r²SCAN + Landauer transport predicts that Zn solute at the fcc Ir Σ5 (001) twist boundary (dopant on Ir site, 1.35 dopant atoms/nm²) (remark: this method missed its lab check on pure metals' clean boundaries; may not be converged) has a ΔRA relative to the clean boundary of 0.089 fΩ m², an ASR (area-specific resistance) of 0.692 fΩ m², an average reflection probability R of 58.4 % and a specific Landauer conductance (per unit area) of 0.8434 ×10¹⁵ S/m².